We ran PBE+D3(BJ) on Ba₂AsSbO₆ (P4/mmm) and found that its N(E) within ~0.4 eV of E_F is 0.104 states/eV per atom. When NaCaLaI6 (P312) is calculated with HSE06@PBE (remark: doubtful), the theoretical direct band gap is 6.082 eV. As measured, Pd (fcc, Fm-3m) has a mean surface energy of 2.1 J/m². When the (001) surface of Pd (Fm-3m) (5.8 Å film) is calculated with PET-MAD-S 1.6 (machine-learned potential), the surface formation energy is 1.8 J/m^2. We ran PET-OMat-S (machine-learned potential) on Na₂LiSn (P6₃/mmc) and found that its atomic volume is 27 Å³ per atom. We ran HSE06@PBE on the (110) facet of chalcopyrite MgSnP₂ (d_slab = 6.3 Å) and found that its conduction band minimum below the vacuum level is 4.5 eV. When Li-site Mg (Mg_Li) in LiHg₃ (P6₃/mmc) (+1.2% biaxial strain in the (0001) plane, 1/6 doping) is calculated with optB88-vdW, the N(E) within ~0.4 eV of E_F is 0.269 states/eV per atom. When Ge-site P (P_Ge) in ordered Sn₀.₂₅Si₀.₂₅Ge₀.₅ (P4̄m2) (1 in every 16 substituted) is calculated with DFT-r2SCAN, the cell parameter a is 4.119 Å, the lattice constant c is 5.835 Å, the average of the 4 shortest interatomic distances from the doping site is 2.494 Å and the change in cell volume per atom is -0.063 %. We ran DFT-PBE on Hf₂CN (P3̄m1) and found that its N(E) within ~0.4 eV of E_F is 0.295 states/eV per atom. We ran DFT-PBE on the (111) facet of δ′-LiAl₃ (d_slab = 9.3 Å) and found that its work function φ is 3.9 eV. When the (0001) facet of hcp cadmium (P6₃/mmc) (d_slab = 10.6 Å) is calculated with DFT-PBE (remark: doubtful), the N(E) within ~0.2 eV of E_F is 0.223 states/eV per atom. We ran PBE+D3(BJ) on a neutral vacant Na site (Vac_Na) (11-fold site) in Na₆PBi (P6̄m2) (24-atom simulation cell, with respect to the elemental phases) (remark: doubtful: it includes the strain energy of another functional's geometry) and found that its formation enthalpy is 1.2 eV. When Sn2S3Se (Cm) is calculated with HSE06@PBE, the theoretical band gap E_g is 1.8 eV. We ran DFT-PBE on GeSi₂O₆ (C2) and found that its theoretical largest spacing between adjacent energy levels near the Fermi level is 4.674 eV and its theoretical HOMO-LUMO gap is 4.674 eV. We ran DFT-PBEsol on RuNiSi (Pm) and found that its N(E) within ~0.4 eV of E_F is 0.709 states/eV per atom. When the (010) surface of SnSi2CGe2 (Cm) (7.4 Å film) is calculated with PBEsol+D3(BJ) (remark: doubtful: it includes the strain energy of another functional's geometry), the surface formation energy is 1.1 J/m^2. We ran vdW-DF2 on lutetium tantalate (P2/c) (remark: doubtful: it includes the strain energy of another functional's geometry) and found that its heat of formation is -3.6 eV/atom. When a neutral Cu vacancy (site 1 of 2) in 4H-Cu (P63/mmc) (36-atom cell, from the pure elements) is calculated with EAM (force field), the formation enthalpy is 1.3 eV. When titanium disulfide (P3̄m1) is calculated with vdW-DF2, the Fermi-surface average of v_F is 3.102 10⁵ m/s. We ran DFT-PBEsol on the (111) facet of B32 LiZn (d_slab = 7.0 Å) and found that its nearest-neighbor distance averaged over all atoms is 2.544 Å, its film thickness t from the outermost nuclear positions is 6.338 Å and its smallest interatomic separation is 2.520 Å. We ran DFT-PBEsol on the (110) surface of MoNi4 (I4/m) (4.1 Å film) and found that its N(E) within ~0.2 eV of E_F is 1.421 states/eV per atom. When the (111) surface of antifluorite Rb2S (Fm-3m) (13.6 Å film) is calculated with DFT-PBE, the conduction band minimum below the vacuum level is 1.1 eV. When the (100) surface of alpha-CsHF2 (I4/mcm) (6.1 Å film) is calculated with HSE06@PBE, the theoretical band gap E_g is 8.4 eV. When the (112̄0) facet of L11 NiCu (R3̄m) (d_slab = 7.4 Å) is calculated with optB86b-vdW (remark: doubtful), the net spin moment is 0.2 μ_B/atom. When a neutral Ge-on-Si antisite (site 3 of 5) in Ge3Si5 (P3m1) (32-atom cell, Si-rich) is calculated with SevenNet-l3i5 (machine-learned potential), the formation enthalpy is -0.2 eV. When a neutral vacant Sb site (Vac_Sb) (5-fold site) in Sb₂AsS₂ (C2/m) (30-atom simulation cell, with respect to the elemental phases) is calculated with rSCAN (remark: doubtful: it includes the strain energy of another functional's geometry), the formation enthalpy is 2.2 eV. We ran PET-OMAD-S (machine-learned potential) on MgPb4SnSe6 (P2/m) and found that its atomic volume is 27 Å³ per atom. When a neutral vacant In site (Vac_In) in In₂GaAlO₆ (P6̄m2) (30-atom supercell) is calculated with optB88-vdW, the theoretical largest spacing between adjacent energy levels near the Fermi level is 2.079 eV and the theoretical HOMO-LUMO gap is 0.000 eV. When ScAl₅In₂N₈ (P2/m) is calculated with DFT-PBEsol (remark: doubtful), the hole conductivity effective mass (directional harmonic mean) is 0.644 mₑ. When the (010) facet of ordered ThSi₀.₅Ge₀.₅ (Pmc2₁) (d_slab = 17.6 Å) is calculated with DFT-r2SCAN, the surface formation energy is 1.5 J/m^2. When BiSb3Se2Te4 (Cm) is calculated with PBE+D4, the heat of formation is -0.2 eV/atom. In the lab, LiInTe2 (I-42d) shows a = 6.419, c = 12.486 Å (tetragonal) and a density of 4.87 g/cm³ (tetragonal). When chalcopyrite lithium indium telluride is calculated with DFT-PBE, the cell parameter a is 6.520 Å, the lattice constant c is 12.77 Å, the density ρ is 4.611 g cm⁻³, the nearest-neighbor distance averaged over all atoms is 2.792 Å and the smallest interatomic separation is 2.779 Å. When the (100) facet of Sc₂GaAl₃N₆ (C2/m) (d_slab = 13.6 Å) is calculated with DFT-PBE, the nearest-neighbor distance averaged over all atoms is 2.028 Å, the film thickness t from the outermost nuclear positions is 12.16 Å and the smallest interatomic separation is 1.911 Å.